DFT results

We ran CCSD(T) with measured sublimation enthalpies and rev-vdW-DF2's formation energy of the solid on the reaction 2 Ru(chd)(CO)3(g) + 3 SiH4(g) → Ru2Si3(s) + 2 C6H6(g) + 6 CO(g) + 8 H2(g) (chd: 1,3-cyclohexadiene) and found that its reaction enthalpy ΔH at T = 298 K is -0.72 eV.
When the reaction Zn(C2H5)(acac)* → Zn(acac)* + C2H5* on Ru(0001) (acac: acetylacetonate) is calculated with harmonic transition-state theory on optB88-vdW//rev-vdW-DF2 (remark: the same calculation in rev-vdW-DF2 missed its lab check on barriers), the log₁₀ of the forward rate constant k_f (s⁻¹) at 200 °C is 10.1, the log₁₀ of the forward rate constant k_f (s⁻¹) at 300 °C is 10.6, the log₁₀ of the forward rate constant k_f (s⁻¹) at 400 °C is 10.9, the log10 k_b (s⁻¹ per site, unit coverages) at 300 °C is 9.4 and the log10 of the probability of reaction per surface impingement from the gas at 300 °C is 0.0.
We ran r2SCAN on an O atom (neighbours Ga at 1.90 Å (which has 3 O), Zn at 2.03 Å (4 O), In at 2.18 Å (6 O), In at 2.64 Å (6 O); 2.86 Å from the defect) at an O vacancy (charge +1; the missing O was bonded to 1 Ga and 2 Zn; nearest metals Ga at 1.7 Å, Zn at 2.1 Å, Zn at 2.4 Å, Ga at 3.2 Å and Ga at 3.4 Å) in a-InGaZnO₄ (remark: a learned potential made the glass; it may ionize in a larger cell; this form is never the stable one in HSE06) and found that its spin-up minus spin-down s-electron count in the atomic PAW sphere is 0.010 electrons and its on-site p spin magnetisation within the PAW radius is 0.042 electrons.
When R3m InGaZnO₄ with 25% of the Ga atoms replaced by Sc (3.1×10²¹ cm⁻³) (crystal with Ga and Zn in separate layers, periodic array of neutral dopants, at the undoped r2SCAN lattice, no spin-orbit coupling) is calculated with r2SCAN (remark: not checked against measurements), the v_doped/v_undoped (conduction band velocity, supercell folding corrected, at the filling level for one electron per dopant) is 1.02, the spectral weight of the unfolded conduction band at the hypothetical E_F for n = N_dopant is 92 %, the Sc-derived fraction of the conduction band (CB) at the nominal Fermi level for one electron per impurity is 1.3 % and the conduction-band character from the original atom on the dopant site before substitution, at the one-electron-per-dopant Fermi level is 4.3 %.
When an ordered monolayer of the thiol C12H26S (R-SH → RS* + ½ H2, R = dodecyl) on bare Ta(110) (5.21 molecules per nm², 2 per cell) is calculated with r2SCAN+rVV10 on rev-vdW-DF2 geometries (remark: this kind of calculation missed its lab check; such changes were mostly too negative), the change in work function after coating (Δφ) is -2.57 eV.
We ran r2SCAN on a pair of boron interstitials in cubic Cu (space group Fm-3m) (108-site supercell) and found that its B–B distance in the lowest-energy configuration found is 1.75 angstrom.
When a Ga atom (neighbours O at 1.89, 1.91, 1.93, 1.98 and 2.08 Å; nearest metal Zn at 2.85 Å; 3.33 Å from the defect) at interstitial H (charge +1; as a hydroxyl; nearest metals Ga at 2.4 Å, Zn at 2.5 Å, In at 2.5 Å, Zn at 2.7 Å and In at 2.7 Å) in amorphous multicomponent oxide with In, Ga and Zn cations in a mole ratio of 4:2:3 is calculated with r2SCAN (remark: not checked against measurements; a learned potential made the glass; without the cell's charged background, about 0.2 eV higher per unit of positive charge; with the core hole its sign may differ), the initial-state chemical shift of the Ga 1s binding energy from its mean in the defect-free film is 0.49 eV and the initial-state Ga 1s core-level binding energy shift relative to the same atom in the defect-free structure is 0.40 eV.
When the etch step (*Si)2(*SiH)GeF + HF(g) → (*Si)2GeF2 + *SiH2 (HF breaking the Ge-Si dimer bond) on Si0.5Ge0.5(100)-(2×1), with one H on each dimer atom (at a site where one Ge atom starts bonded to F at 1.76, Si at 2.40, Si at 2.41, Si at 2.45 Å, 1.22 nm² cell) is calculated with ωB97M-V//r2SCAN+rVV10 (remark: not checked against measurements; one random arrangement of the alloy), the adsorption energy E_ads prior to reaction, with negative values for exothermic adsorption is -0.46 eV and the E(product) − E(separated reactants) is -0.80 eV.
When R-stacked 2L-MoS₂ halfway along the sliding coordinate connecting the AbA BcB and AbA CaC states (sites lettered from the bottom, anions in capitals) is calculated with HSE06-D3(BJ) on r2SCAN+rVV10 geometries (remark: not checked against measurements; sensitive to the layer spacing, which this method didn't relax), the total energy relative to the AbA BcB configuration is 24.96 meV per unit cell.
We ran transition-state theory on ωB97M-V//r2SCAN+rVV10 on the reaction N-H* + SiH2Cl2 → N-SiH2Cl* + HCl (first ligand exchange) on β-Si₃N₄(0001) with 6.0 surface NH₂ and 6.0 surface NH species per square nanometre (1.50 nm² cell) (remark: r2SCAN+rVV10 missed its lab check on barriers; the products lie above the transition state; the saddle may be that of another motion) and found that its lg(k/s⁻¹), adsorbed state → TS, at 300 °C is 9.4 and its lg(k/s⁻¹), adsorbed state → TS, at 400 °C is 9.8.
When HNMe2 adsorbed on α-cristobalite SiO2(101) with 4.9 F per nm² (coverage 0.61 per nm², intact) is calculated with HSE06-D3//r2SCAN+rVV10 (remark: not checked against measurements), the binding energy to the surface (negative if bound) is -0.63 eV.
When the gas-phase dissociative electron attachment e⁻ + SiFBrI2 → SiFBrI + I⁻ is calculated with CCSD(T)//ωB97X-D3(BJ) (remark: not checked against measurements), the thermochemical onset at 0 K is 0.07 eV.